Computed values

Calculations on the (110) surface of Hf4ZrRh (P4/mmm) (9.1 Å film) with PBEsol yield a surface energy γ of 1.79 J m-2.